Simulation summary

| Compound | Space group | System | Theory | Result |
|---|---|---|---|---|
| CaThBr6 | Pmma | - | SevenNet-0+D3(BJ) (machine-learned potential) | formation enthalpy -2.11 eV atom⁻¹ |
| PtPd2Al | Fmmm, #69 | neutral platinum antisite on the aluminum site, 32-atom cell | HISS | average DOS within approximately ±0.4 eV of the Fermi level 0.439 states/eV per atom |